First-principles data

YAu₂ [I4/mmm, No. 139], Cd_Au, 1 in 18 by HSE06 -> density of states N(E) averaged over approximately EF ± 0.4 eV 0.297 states/eV per atom
LaScNi₂Ga₂ [P-3m1, No. 164], neutral Ga_Sc, 24-atom cell by HSE06 -> density of states N(E) averaged over approximately EF ± 0.4 eV 0.501 states/eV per atom
Zr₅Si₃ [Fmmm, No. 69], Hf_Zr (14-fold site), 1 in 20 by r²SCAN -> density of states N(E) averaged over approximately EF ± 0.4 eV 0.902 states/eV per atom
Cd₂SnSiAs₄ [I-42m, No. 121], neutral Cuᵢ, 32-atom cell by r²SCAN -> density of states N(E) averaged over approximately EF ± 0.4 eV 0.131 states/eV per atom
Ba₂TiTaO₆ [Fm-3m, No. 225], W_Ta, 1 in 4 by r2SCAN+rVV10 -> density of states N(E) averaged over approximately EF ± 0.4 eV 0.240 states/eV per atom
LaWO4 [C2/c] by r²SCAN -> density of states N(E) averaged over approximately EF ± 0.4 eV 0.411 states/eV per atom
NiAl₃ [Pnma, No. 62], Ag_Ni, 1 in 8 by HISS -> density of states N(E) averaged over approximately EF ± 0.4 eV 0.214 states/eV per atom
Ti2Ni2Zn3 [R-3m] by PBEsol -> density of states N(E) averaged over approximately EF ± 0.4 eV 0.510 states/eV per atom
KCr₄O₈ [I4/m, No. 87] by HSE06 -> density of states N(E) averaged over approximately EF ± 0.4 eV 0.091 states/eV per atom, spin polarisation near the Fermi level 100 %, largest single-site spin moment (m_max) 2.139 μ_B
MgPt12Ga3 [P4/mmm] by PBEsol -> density of states N(E) averaged over approximately EF ± 0.4 eV 0.617 states/eV per atom
Y₆SiTe₃S₂ [C2/m, No. 12], neutral V_Y (site 2 of 2), 36-atom cell by rev-vdW-DF2 -> density of states N(E) averaged over approximately EF ± 0.4 eV 0.365 states/eV per atom
MgZn₄ [C2/m, No. 12], neutral V_Zn, 30-atom cell by N12 -> density of states N(E) averaged over approximately EF ± 0.4 eV 0.327 states/eV per atom